Hg4ZnSe4Te [Imm2] | optPBE-vdW (remark: without LO-TO splitting) | highest optical phonon frequency at Γ 177 cm⁻¹
trigonal Mg<sub>3</sub>Zn<sub>5</sub>S<sub>7</sub>Se [P3m1, #156] | PBEsol (remark: without LO-TO splitting) | highest optical phonon frequency at Γ 414 cm⁻¹
Ca2AgPt3 [R-3m] | HISS (remark: without LO-TO splitting) | highest optical phonon frequency at Γ 232 cm⁻¹
tetragonal ScPS [P4/nmm, #129] | PET-OMat-S (machine-learned potential) (remark: without LO-TO splitting) | highest optical phonon frequency at Γ 304 cm⁻¹